YCl (R3̄m); r²SCAN+rVV10; formation energy per atom -1.75 eV per atom
NbW₂Si₆ (Fmmm); PET-OMAD-S (machine-learned potential); formation energy per atom -0.49 eV per atom
HfSnSiGeO₈ (Cm); LDA (remark: doubtful: it includes the strain energy of another functional's geometry); formation energy per atom -2.64 eV per atom
VSnS2Se2 (Pm), sheet, 1 layer; LDA (remark: doubtful: it includes the strain energy of another functional's geometry); formation energy per atom -0.50 eV per atom
InGaS₂ (R3m), nanosheet, 1 layer; GGA-PBEsol (remark: doubtful: it includes the strain energy of another functional's geometry); formation energy per atom -0.55 eV per atom
HfNCl (Pmmn); r²SCAN+rVV10 (remark: doubtful: it includes the strain energy of another functional's geometry); formation energy per atom -2.22 eV per atom
Y₄NiPt₃Sb₄ (P4̄3m); SevenNet-l3i5 (machine-learned potential); formation energy per atom -1.15 eV per atom
InGaAl₂Se₆ (R3); LDA; formation energy per atom -0.63 eV per atom